| formula | space group | method | result |
|---|---|---|---|
| Sc8PSe4S3 | R-3m, No. 166 | DFT-r2SCAN | Sc 3d contribution to N(E_F) in states per eV per Sc atom 0.83; P 3p contribution to N(E_F) in states per eV per P atom 0.045; Se 4p contribution to N(E_F) in states per eV per Se atom 0.075; S 3p contribution to N(E_F) in states per eV per S atom 0.040 |
| V2Fe4Al3 | P-3m1, No. 164 | DFT-r2SCAN | V 3d contribution to N(E_F) in states per eV per V atom 0.65; Fe 3d contribution to N(E_F) in states per eV per Fe atom 0.52; Al 3p contribution to N(E_F) in states per eV per Al atom 0.15 |